Computed values

a-InGaZnO (In:Ga:Zn = 3:2:1), O atom (bonded to 2 In and 1 Ga; 3.51 Å from the defect) at an O vacancy (charge +2; the missing O was bonded to 2 In, 1 Ga and 1 Zn; nearest metals In at 2.3 Å, In at 2.3 Å, Ga at 2.3 Å, Zn at 2.4 Å and Ga at 3.6 Å)
functional: DFT-r2SCAN
remark: not checked against measurements; a learned potential made the glass; includes a lasting rearrangement of the glass; without the cell's charged background, about 0.2 eV higher per unit of positive charge; with the core hole its sign may differ
initial-state O 1s binding-energy shift (relative to its element's mean in the defect-free film): 0.26 eV
initial-state O 1s binding-energy shift (relative to the same atom without the defect): 0.12 eV

intermediate in the aqueous oxidation of the Si-Si bond of SiF2-Si on an edge of a ten-atom cage cut from silicon and capped with H, as on a (100) face (a cluster model of silicon) by H2SO5, 3 further explicit waters, etchant at 1 mol/L, its parts already together, multistep oxidation; at this point: adduct
functional: ωB97M-V/SMD//B3LYP-D4
Si-Si Wiberg bond order (bond to the leaving group): 0.85
intrinsic atomic orbital charge on the central Si: 1.22 e
intrinsic atomic orbital charge on the leaving Si: -0.03 e
Si-O Wiberg bond order (new bond): 0.52

W/Ir(111) (single adatom, 1.5% biaxial tensile strain)
functional: transition-state theory on PBEsol with r2SCAN+rVV10's prefactor
remark: not checked against measurements
rate per path of hopping in the easiest direction (25 °C): 6.5 s⁻¹
rate per path of hopping in the easiest direction (100 °C): 1400 s⁻¹
rate per path of hopping in the easiest direction (250 °C): 670000 s⁻¹
rate per path of hopping in the easiest direction (400 °C): 2e+07 s⁻¹

gaseous Si(OMe)3(OAc), name: (acetato)trimethoxysilane
functional: binary-encounter-Bethe (BEB) theory on Hartree-Fock orbitals with an ωB97M-V threshold
remark: this method missed its lab check
peak total electron-impact ionization cross section: 21.5 Å²

gaseous ZrF4(NCMe), name: (acetonitrile)tetrafluorozirconium
functional: binary-encounter-Bethe (BEB) theory on G0W0 levels//ωB97X-D3(BJ)
remark: not checked against measurements
electron-impact ionization rate coefficient (Maxwellian electrons, kT = 2 eV): 6.3e-17 m³/s
electron-impact ionization rate coefficient (Maxwellian electrons, kT = 3 eV): 9.5e-16 m³/s
electron-impact ionization rate coefficient (Maxwellian electrons, kT = 5 eV): 9.8e-15 m³/s
electron-impact ionization rate coefficient (Maxwellian electrons, kT = 10 eV): 7e-14 m³/s

amorphous Al₂O₃ capped with amorphous HfO₂, Al atom (bonded to 5 O at 1.71 to 2.10 Å; 3.3 Å from the defect's centre; 0.9 Å into the amorphous Al2O3 from the interface) at an O vacancy with added F (charge +1; 0.1 Å into the amorphous Al2O3 from the interface) in a stack
functional: r2SCAN ΔSCF on HSE06 geometries
remark: atoms' shifts narrowly missed their lab check; one small model of the interface; includes a wider rearrangement of the stack; atoms move off their sites; the frozen core made Al's shifts 12% off in test molecules
core-level Al 2p binding-energy shift (relative to the same atom without the defect): 0.08 eV

free-standing ZnO(110) film, zinc blende (F-43m), 10 cation layers, hkl for a 4.5 × 4.5 × 4.5 Å cell, 2×2 in-plane cell, +6 H₂O per face per 58 Å²
functional: r2SCAN on r2SCAN+rVV10 geometries
remark: the same calculation in r2SCAN+rVV10 missed its lab check
surface energy (mean of both faces, relative to the crystal and free H2O at 0 K): -0.68 J/m2
energy change from the bare film (per H2O taken up, negative if favorable): -1.113 eV

adsorbate-free Cu (111) facet, surface Cu atom (bonded to 9 Cu, and to N of the adsorbate; 0.2 Å above the adsorbate-free surface's top heavy atom) beside intact adsorbed HNEt2, areal coverage of 1.14 per square nanometer
functional: r2SCAN+rVV10
shortest bond length Cu-Cu: 2.54 Å
longest bond length Cu-Cu: 2.62 Å
bond length Cu-N (to the adsorbate): 2.13 Å

C/Ag(110) (single adatom)
functional: DFT-PBEsol
remark: not checked against measurements; the adatom is metastable, as it's lower once it enters or rearranges the surface
adsorption energy from the free atom (negative if bound): -4.394 eV

interstitial oxygen near the interface between amorphous HfO₂ and the underlying amorphous In₃GaZn₂O₈, 4.3 Å into the amorphous In₃GaZn₂O₈ layer from interface #2, charge-+2 geometry bonded to 1 In + 2 O, charge--2 geometry bonded to 3 In + 1 Zn
functional: DFT-HSE06
remark: one site in one model; its depth differs with its charge
net spin moment (charge state +2): 0.00 μB
length of the O atom's shortest bond, to O (charge state +2): 1.411 Å
intrinsic atomic orbital (IAO) charge of the O atom (charge state +2): -0.01 e

HfO₂/SiO₂ bilayer on (001) silicon, Si atom (bonded to 1 H at 1.49 Å, 2 O at 1.63 Å and 1 Si at 2.44 Å; bonded to the added H; 0.5 Å into the amorphous SiO2 from the Si/SiO2 interface at the channel's upper face) at interstitial H (charge 0; spin moment 1 μB; 1.4 Å into the amorphous SiO2 from the Si/SiO2 interface at the channel's upper face) in a stack
functional: PBEsol ΔSCF on HSE06 geometries
remark: atoms' shifts narrowly missed their lab check; one small model of the interface; the mean of any spin-split line; the frozen core made Si's shifts 12% too large in test molecules; includes this model's interface dipole
core-level Si 2p binding-energy shift (relative to the mean line inside the Si without the defect): 1.88 eV

bilayer of SnSSe (S-Sn-Se from the bottom) on SnSSe (Se-Sn-S from the bottom) in AcB CaB stacking, atomic planes listed from the bottom, A/B/C for anions and a/b/c for cations
functional: rev-vdW-DF2 with spin-orbit coupling
remark: not checked against measurements
valence band maximum relative to the vacuum above (at Γ): -6.031 eV
share of the valence band maximum on layer 1 from the bottom: 1 %
share of the valence band maximum on layer 2 from the bottom: 99 %
conduction band minimum relative to the vacuum above (at M): -5.423 eV
share of the conduction band minimum on layer 1 from the bottom: 69 %
share of the conduction band minimum on layer 2 from the bottom: 31 %

hydroxylated monoclinic ZrO2(001), with 7.5 bridging OH per nm², after adsorbing 7.5 HF per nm², removal of one surface atom as H2O(g), 1.07 nm² cell
functional: HSE06//r2SCAN+rVV10
remark: not checked against measurements; a rebuilt layer, which a real surface needn't reach; an upper bound
removal energy (at the easiest site found, with any ligands taken from the surface): 0.66 eV

the reaction RuCp2* → Ru(cyclo[CCHCHCHCH])(Cp)* + H* on Ru(10-15) precovered with 8.9 CO per nm², 1.69 nm² cell
functional: rev-vdW-DF2
remark: this method missed its lab check on clean surfaces' barriers; it binds differently on the clean surface
energy of the transition state less that on the clean surface, both relative to the gas: 2.60 eV

dangling bond on an N atom bonded to two Ga atoms and one Al atom close to the Al₀.₂₅Ga₀.₇₅N(0001)/Al₂O₃ interface, 1.1 Å into the Al0.25Ga0.75N from interface 2, the N face, (000-1), of Al0.25Ga0.75N against Al2O3, total charge 0, reaction: N-H → bare N + H on a nearby anion
functional: DFT-r2SCAN
remark: one path at one site in one model; the end is hardly a minimum; not checked against measurements
reverse barrier: 0.03 eV
reaction energy (final less initial state): 2.12 eV

P63mc ZnO containing 2.6×10²¹ cm⁻³ of As_Zn substitutional defects (6.25% of Zn sites), q = 0 dopants in a periodic supercell, undoped-host r2SCAN lattice parameters, site symmetry C_s, scalar-relativistic
functional: LAK on r2SCAN geometries
remark: not checked against measurements
shift on doping of the lowest level into which the conduction band edge splits: -2.041 eV
spectral weight of the lowest level into which the conduction band edge splits: 7 %
shift on doping of the second-lowest level into which the conduction band edge splits: 0.475 eV
spectral weight of the second-lowest level into which the conduction band edge splits: 77 %

wurtzite AlN in P6₃mc, no. 186, Pd atom occupying an Al lattice site (Pd_Al), charge -1, spin 1, about Cs symmetry, nucleus: N with 3 Al at 1.81 to 1.85 Å and 1 Pd at 2.14 Å, 2.14 Å from the atom with the most spin, mean of 2 alike
functional: r2SCAN on HSE06 geometries
remark: in a test radical the isotropic part was over 25% off the all-electron value
isotropic ¹⁴N hyperfine coupling a: 5.30 MHz
axial ¹⁴N hyperfine coupling b (A∥ = a + 2b): 2.47 MHz

α-cristobalite SiO2(101) with 4.9 single silanols per nm², reaction O-InMe2* + glycol → O-InMe(OCH2CH2OH)* + CH4 (co-reactant's ligand exchange; following O-H* + InMe3 → O-InMe2* + CH4; the grafted In is bonded to one O and one OH of the surface), 1.63 nm² cell
functional: transition-state theory on rev-vdW-DF2//r2SCAN+rVV10
remark: r2SCAN+rVV10 missed its lab check on barriers
log10 of the rate constant of crossing the barrier in s⁻¹ (from the adsorbed state, 100 °C): -2.0
log10 of the rate constant of crossing the barrier in s⁻¹ (from the adsorbed state, 200 °C): 1.0
log10 of the rate constant of crossing the barrier in s⁻¹ (from the adsorbed state, 300 °C): 2.9
log10 of the rate constant of crossing the barrier in s⁻¹ (from the adsorbed state, 400 °C): 4.3

a-InGaZnO (In:Ga:Zn = 1:3:2), O atom (neighbours Ga at 1.86 Å (which has 4 O), Ga at 1.90 Å (4 O), Zn at 2.08 Å (5 O); 2.82 Å from the defect) at an O vacancy holding one H (charge +1; as H on metal; the missing O was bonded to 2 Ga and 1 Zn; nearest metals Ga at 1.8 Å, Zn at 2.0 Å, Ga at 2.8 Å, Zn at 3.3 Å and Ga at 3.5 Å)
functional: HSE06 on r2SCAN geometries
remark: such values missed their lab check; a learned potential made the glass; includes a lasting rearrangement of the glass
quadrupole coupling C_Q of ¹⁷O: 6.12 MHz
field-gradient asymmetry η: 0.39

monoclinic HfO₂, Cu-Ba pair (Cuᵢ–Ba_Hf), charge +1, spin 1, about C1 symmetry, nucleus: O with 2 Hf at 2.01 to 2.05 Å, 1 O at 2.04 Å and 1 Ba at 2.44 Å, 3.82 Å from the atom with the most spin
functional: DD-PBE0 on HSE06 geometries
isotropic ¹⁷O hyperfine coupling a: -30.5 MHz
axial ¹⁷O hyperfine coupling b (A∥ = a + 2b): -37.6 MHz
quadrupole coupling eQVzz/h of ¹⁷O: -6.65 MHz
net spin on the atom (in its Voronoi cell): 0.441 electrons

gaseous ScPhCl2, name: dichloro(phenyl)scandium
functional: binary-encounter-Bethe (BEB) theory on G0W0 levels//ωB97X-D3(BJ)
remark: not checked against measurements
total electron-impact ionization cross section at 10 eV: 0.0729 Å²
total electron-impact ionization cross section at 12 eV: 1.08 Å²
total electron-impact ionization cross section at 15 eV: 4.36 Å²
total electron-impact ionization cross section at 20 eV: 9.89 Å²
total electron-impact ionization cross section at 30 eV: 17.4 Å²
total electron-impact ionization cross section at 50 eV: 23.2 Å²

8-formula-unit CaTiO₃ perovskite supercell with 1 Zn substituted for Ca, stress-free, space group Pm
functional: r2SCAN+rVV10
remark: not checked against measurements
effective coordination number of Zn: 3.5
largest displacement of Zn from its ideal site: 0.61 Å
mean bond length of Ti: 1.943 Å
shortest bond of Ti: 1.842 Å
effective coordination number of Ti: 5.7
largest displacement of Ti from its ideal site: 0.17 Å

α-AlF3(11-20), ligand transfer F* + Hacac → acac* + HF, which hands acac to a top Al atom (originally bonded to 5 F), 1.39 nm² cell
functional: RPBE//r2SCAN+rVV10
remark: r2SCAN+rVV10 missed its lab check on barriers; a lower path may exist; the product has a lower form; the saddle may be that of another motion
overall barrier (largest rise from any state to a later one, desorption included): 0.93 eV

Ti on Ga's site with added H near the interface of amorphous Al2O3 on β-Ga2O3(-201), 2.3 Å into β-Ga₂O₃ from interface 1
functional: DFT-r2SCAN
remark: one site in one model; its depth differs with its charge; not checked against measurements
passivation reaction energy (negative if exothermic) exchanging atoms with H2 molecules (Fermi level at mid-gap of β-Ga2O3): -0.55 eV